{"compound": "CrB-type tantalum monoboride", "method": "mBEEF", "DOS within ~0.4 eV of EF [states/eV per atom]": 0.205}
{"compound": "ZrFeRhGa", "space_group": "F-43m", "method": "PBEsol", "remark": "without LO-TO splitting", "highest Γ-point phonon frequency [cm⁻¹]": 229}
{"compound": "In5GaAs3Sb3", "space_group": "P3m1", "system": "neutral In monovacancy (V_In) (site 4 of 5), 36-atom supercell", "method": "PBEsol+D3(BJ)", "remark": "doubtful", "total spin moment per cell [μ_B]": 0.372, "largest on-site spin moment [μ_B]": 0.044}
{"compound": "CsCaCO3F", "space_group": "P-62m", "method": "r²SCAN+rVV10", "computed largest energy gap near the Fermi level [eV]": 5.035, "computed E_LUMO − E_HOMO [eV]": 5.035}